compound & space group & system & functional & remark & result \\
\hline
Au6 Ca1 La5 & C2/m, No. 12 & neutral Au-site vacancy (next to 6 Au, 2 Ca and 6 La), 24-atom cell & AM05 & - & density of states within about 0.4 eV of the Fermi level 0.935 states/eV per atom \\
Al1 Mg1 Pd1 Pt1 (110) & F4̄3m, No. 216 & 17.4 Å film & r2SCAN+SOC & doubtful: it includes the strain energy of another functional's geometry & surface energy 1.3 J/m² \\